Calculated properties

## monoclinic ZrO2 (space group P21/c), C on O's site, charge +2, spin 1, on the O site with 3 Zr at a mean 2.09 Å, about C1 symmetry, nucleus: Zr with 6 O at 2.09 to 2.26 Å and 1 C at 2.37 Å, 2.37 Å from the atom with the most spin
PBEsol on HSE06 geometries results
remark: this charge is never the stable one; the ground state is unsure; the isotropic part is numerically unsure by about 3 MHz; the isotropic part lacks core polarization
⁹¹Zr isotropic hyperfine coupling constant: -34.6 MHz

## ordered Hf0.5Zr0.5O2 (space group #7), O vacancy, polar orthorhombic phase, Hf and Zr in alternate (001) planes, charge -1, spin 1/2, on the O site with 2 Hf and 2 Zr at a mean 2.19 Å, about C1 symmetry, nucleus: Zr with 6 O at 2.10 to 2.26 Å, 3.33 Å from the atom with the most spin
HSE results
remark: hardly checked against measurements for such a metal; much of the isotropic part may be the PAW potential's error; the isotropic part is numerically unsure by about 3 MHz; the orbital term is left out, and may be large; the isotropic part lacks core polarization
⁹¹Zr isotropic hyperfine coupling constant: 27.6 MHz